Calculations on HZnOF (Pnma) (+4.5% shear strain between [100] and [010]) with DFT (LDA) yield an energy relative to the unstrained structure of 1.940 meV atom⁻¹ and a shear stress of 1.532 GPa.

With DFT (PBEsol), we obtain for Hf₄PtZn (Cmmm, no. 65) a formation energy of -0.47 eV atom⁻¹.